{"formula": "amorphous In-Ga-Zn-O (In:Ga:Zn = 2:2:1)", "case": "O atom (neighbours Ga at 1.89 Å (which has 5 O), In at 2.06 Å (6 O), In at 2.25 Å (5 O)), defect-free quenched configuration #6", "xc": "HSE06 ΔSCF on r²SCAN geometries", "remark": "not checked against measurements; a learned potential made the glass", "core-level O 1s binding-energy shift (relative to its element's mean in the defect-free film) [eV]": -0.24}
{"formula": "Cl transfer from Al(N(CH3)2)3Cl* to the Al-terminated γ-TiAl(110) surface to give Al(N(CH3)2)3* and Cl*", "xc": "optB88-vdW//rev-vdW-DF2", "remark": "the same calculation in rev-vdW-DF2 missed its lab check", "activation barrier from the adsorbed reactant [eV]": 0.98}